Calculated properties

PmO2H (P21/m) by DFT (r2SCAN) -> mean Bader basin volume (Pm) 16.1 Å³, mean Bader basin volume (O) 15.1 Å³, mean Bader basin volume (H) 2.8 Å³
La3Al2CrO9 (P-3m1) by r²SCAN+U -> magnetic moment 0.00 μB/atom
Cs4SnCl6 (cesium tin chloride) (R-3c) by r²SCAN+rVV10 -> band centre from the valence band top (filled shells, Cl 3p) -2.16 eV
ordered YCuSn0.5Ge0.5 (P3m1) by DFT (r2SCAN) -> calculated band gap with spin-orbit coupling 0.00 eV
ScMn6P4 (scandium manganese phosphide) (P-6m2) by DFT (r2SCAN) -> bulk modulus 119 GPa
SrPtF6 (P-31c) by DFT (r2SCAN) -> electron effective mass 5.60 m_e
C30H10Eu4O26 (P-1) by r²SCAN+rVV10 -> nearest neighbours (H–O) 0.97 Å, nearest neighbours (H–C) 1.08 Å, nearest neighbours (C–O) 1.25 Å, nearest neighbours (C–C) 1.39 Å, nearest neighbours (Eu–O) 2.32 Å
C3H16Cd2N2O14S3 (P-1) by r²SCAN+rVV10 -> mean Bader charge (N) -1.13 e, mean Bader charge (H) 0.37 e, mean Bader charge (Cd) 1.47 e, mean Bader charge (C) 0.20 e, mean Bader charge (S) 4.06 e, mean Bader charge (O) -1.39 e
Rb3Au2TlSb2 (rubidium gold thallium antimonide) (Pm), Sb-121 Mossbauer data by r²SCAN+rVV10 -> mean isomer shift against InSb 0.38 mm/s
NH4Mg(HSO4)(SO4)·2H2O (P-1) by r²SCAN+rVV10 -> quadrupole coupling size (Mg) 1.78 MHz, highest NQR line (Mg) 0.518 MHz
intermetallic La12Co6Ni (Im-3) by DFT (r2SCAN) -> Curie Weiss temperature 208 K
La3Pd20Ge6 (Fm-3m) by DFT (r2SCAN) -> nearest neighbours (Pd–Ge) 2.48 Å, nearest neighbours (La–Pd) 2.91 Å